DFT results

Compound  Space group  Case  Theory  Remark  Result
amorphous InGaZnO4  -  O atom (bonded to 2 Ga and 1 Zn at 1.84 to 2.03 Å), defect-free, quenched sample 8  LAK on r2SCAN geometries  such values missed their lab check; a learned potential made the glass  quadrupole coupling C_Q of ¹⁷O -3.30 MHz
solid-state Ta2Cl10  -  molecular crystal, SG C2/m, 3 f.u./primitive cell  rev-vdW-DF2  -  mean Ta-Cl bond length 2.382 Å; shortest intermolecular Cl-Cl contact 3.57 Å; shortest intermolecular Ta-Cl contact 4.29 Å
monoclinic HfO2  P21/c  La on Hf's site, charge -1, no free-carrier scattering, 1e20 defects/cm³  r2SCAN + T-matrix and Boltzmann transport  this method missed its lab check on dopants that give free carriers; the defect's scattering is probably a little low; the host's anharmonic force constants fit less well than usual  mean phonon-defect scattering rate from the force-constant change alone (1.5 THz) 5.1 ns⁻¹; mean phonon-defect scattering rate from the force-constant change alone (2 THz) 23 ns⁻¹; mean phonon-defect scattering rate from the force-constant change alone (3 THz) 64 ns⁻¹; mean phonon-defect scattering rate from the force-constant change alone (4 THz) 63 ns⁻¹; mean phonon-defect scattering rate from the force-constant change alone (6 THz) 72 ns⁻¹; mean phonon-defect scattering rate from the force-constant change alone (8 THz) 100 ns⁻¹
pristine Mo(110)  -  C atom (in C6H5S; bonded to 2 C and S, and to Mo of the surface) of reacted PhSH (split into C6H5S (on Mo) and H (on Mo)), adsorbed at a surface density of 0.89 × 10¹⁴ per cm²  r2SCAN on r2SCAN+rVV10 geometries  other products may be lower  Bader charge of C (ground state) -0.34 e; Bader charge of C (with the core hole, counting its charge) -1.23 e; adsorbate's gain of Bader electrons with the core hole (which overstates the charge transfer) 0.97
gas-phase dissociative ionization e⁻ + 1,4-C6H4(NH2)2 → C6H7N2⁺ (SMILES [NH]c1ccc(N)cc1) + H + 2 e⁻  -  parent molecule: 1,4-diaminobenzene  r2SCAN-D4//ωB97X-D3(BJ)  -  thermochemical threshold energy at 0 K 10.24 eV
gas-phase ligand exchange Ru(Me-amd)2(CO)2 + SiH2Cl2 → Ru(Me-amd)Cl(CO)2 + SiH2ClN(C(CH3)(NCH3))(CH3)  -  Me-amd: N,N'-dimethylacetamidinate  PW6B95-D3(BJ)//ωB97X-D3(BJ)  not checked against measurements; the saddle lies below the separated products  activation enthalpy at 298 K (from separated reactants, singlet path) 5.7 kJ/mol
ferroelectric orthorhombic zirconia  -  Co interstitial defect  DFT (r2SCAN)  -  distance from the Co atom to its nearest neighbour, O (charge +4) 1.82 Å; distance from the Co atom to its nearest neighbour, O (charge +3) 1.85 Å; distance from the Co atom to its nearest neighbour, O (charge +1) 1.92 Å; distance from the Co atom to its nearest neighbour, O (charge 0) 1.92 Å; distance from the Co atom to its nearest neighbour, O (charge -1) 1.85 Å
amorphous ternary oxide containing gallium and zinc in a mole ratio of 1 to 1  -  14 O atoms (those within 4 Å of the defect) at interstitial H (charge -1; as H on metal; nearest metals Ga at 1.6 Å, Ga at 2.2 Å, Ga at 3.0 Å, Zn at 3.1 Å and Zn at 3.3 Å)  DFT (r2SCAN)  not checked against measurements; a learned potential made the glass; usually not the lowest form at this charge; without the cell's charged background, about 0.2 eV higher per unit of positive charge  mean initial-state O 1s binding-energy shift (relative to the same atoms without the defect) -0.16 eV
Ge_Rh in RhSi(011) (structure type MnP, Si termination, depth 0.8 Å)  -  lattice constants ordered b < a < c, germanium displaced from the site upon relaxation  RPBE on rescaled rev-vdW-DF2 geometries  the same calculation in rev-vdW-DF2 missed its lab check on pure metals; metastable, as the impurity lies lower away from the site  substitution energy (Ge taken from solid Ge, Rh returned to solid Rh) 1.90 eV
gas-phase ion-pair formation e⁻ + Ti(MeCp)Br3 → TiBr3⁻ + MeCp⁺ + e⁻  -  -  PBE0-D3(BJ)//ωB97X-D3(BJ)  not checked against measurements; a ground state's spin is unsure  thermochemical threshold energy at 0 K 8.81 eV
ZrAu3  #59  at the r2SCAN equilibrium geometry, lattice constants ordered a < c < b  LAK  -  ballistic conductance per area (across the (111) plane) 0.518 ×10¹⁵ S/m²
diamond cubic Si  Fd-3m  Ge on Si's site next to interstitial Si, charge -1, spin 1/2, about Cs symmetry, nucleus: Ge with 4 Si at 2.34 to 2.53 Å, part of the defect and with the most spin  DD-PBE0 on HSE06 geometries  probably depends on the cell's size; sensitive to the k-mesh; the isotropic part lacks core polarization  isotropic ⁷³Ge hyperfine coupling a 1.28 MHz; axial ⁷³Ge hyperfine coupling b (A∥ = a + 2b) -6.17 MHz
methylated amorphous SiO2 (a model of SiOCH), with 2.8 Si-CH3 and 1.4 OH per nm², carrying the product of O-H* + Ru(PhEt)(Et-chd) → O-Ru(PhEt)(Et-chd·H)*  -  reaction Ru(PhEt)(Et-chd·H)* + H2 → Ru(Et-chd·H)(H2)* + PhEt (with further changes of bonds), lateral cell area 1.45 nm², under 10 Pa of gas  transition-state theory on r2SCAN+rVV10  not checked against measurements; a lower path may exist; a structure isn't fully relaxed; an unconfirmed saddle; one patch of a glass that a learned potential made; other bonds change too; the saddle may be that of another motion; the slab may have a lower form; with estimated vibrations  log10 of the reverse rate constant in s⁻¹ (250 °C) -0.6
the gas-phase reaction SiMe3(NiPr2) → SiHMe3 + iPrN=CMe2  -  -  ωB97M(2)//PBE0-D3(BJ)  not checked against measurements  reaction enthalpy at 298 K 112.2 kJ/mol
MgO(111) (fluorinated, initial bridging F: 13.1 nm⁻², O replaced: 1.1 nm⁻², 2 F added per O removed)  -  removal of one surface atom as MgF2(g), 0.92 nm² slab cell  rev-vdW-DF2//r2SCAN+rVV10  not checked against measurements; a rebuilt layer, which a real surface needn't reach; an upper bound  removal energy (at the easiest site found, with any ligands taken from the surface) 3.95 eV
a single Mn adatom on Ir(111)  -  -  transition-state theory on r2SCAN+rVV10  this method missed its lab check on barriers  rate per path of hopping in the easiest direction (25 °C) 2.2e+09 s⁻¹; rate per path of hopping in the easiest direction (100 °C) 9.1e+09 s⁻¹; rate per path of hopping in the easiest direction (250 °C) 4.5e+10 s⁻¹; rate per path of hopping in the easiest direction (400 °C) 1.1e+11 s⁻¹
two-atom system of uncharged Ca and V in free space  -  for the lowest state found, signed by the polarity of the vanadium end  scalar-relativistic r2SCAN  -  dipole moment (1.8 Å apart) -3.01 D; dipole moment (2 Å apart) -1.50 D; dipole moment (2.2 Å apart) -0.28 D; dipole moment (2.4 Å apart) 0.30 D
gaseous ZnEt2(PMe3)  -  name: diethyl(trimethylphosphine)zinc  ωB97M-V without VV10//ωB97X-D3(BJ)  not checked against measurements  mean static electronic polarizability 21.4 Å³
two-atom system of uncharged Ar and Cd in free space  -  state: lowest found, energy reference: free atoms  scalar-relativistic Hartree-Fock  not checked against measurements  interaction energy (3.5 Å apart) 0.119 eV
amorphous 2:1:1 indium-gallium-zinc oxide  -  O atom (bonded to 2 In and 2 Zn; 2.56 Å from the defect) at interstitial H (charge -1; as H on metal; nearest metals In at 1.8 Å, Zn at 2.0 Å, In at 2.8 Å, In at 2.9 Å and Ga at 2.9 Å)  DFT (r2SCAN)  such values missed their lab check; a learned potential made the glass; usually not the lowest form at this charge  quadrupole coupling C_Q of ¹⁷O 3.52 MHz; field-gradient asymmetry η 0.81
gallium nitride  -  N self-interstitial, charge 0, spin 1/2, about Cs symmetry, nucleus: N with 4 Ga at 1.92 to 1.97 Å, 3.77 Å from the atom with the most spin, mean of 2 alike  PBEsol on HSE06 geometries  -  isotropic ¹⁴N hyperfine coupling a 5.15 MHz; axial ¹⁴N hyperfine coupling b (A∥ = a + 2b) 1.64 MHz; quadrupole coupling eQVzz/h of ¹⁴N -0.60 MHz; net spin on the atom (in its Voronoi cell) 0.030 electrons
a Ge dangling bond (backed by two Ge and one O) with P in place of the Ge near the interface of Al2O3 on Ge(001)  -  0.8 Å into the Ge from interface 1, the upper (001) face of Ge against Al2O3  HISS  one site in one model; shallow levels aren't counted  stable charge across the gap of Ge 0.00 e
gas-phase reaction MoOF4 + C6H5OH → MoO(OC6H5)F3 + HF  -  second reactant: a molecular model of a phenolic hydroxyl; surface modeled: an oxidised carbon mask, or a resist  ωB97M-V//ωB97X-D3(BJ)  not checked against measurements  activation enthalpy at 298 K (from separated reactants, singlet path) 18.7 kJ/mol
α-arsenic triselenide  -  Ti interstitial defect  hybrid DFT (HSE06)  a lower state may be missing; a further charge may be stable; this method missed its lab check  highest stable charge 3 e; lowest stable charge -2 e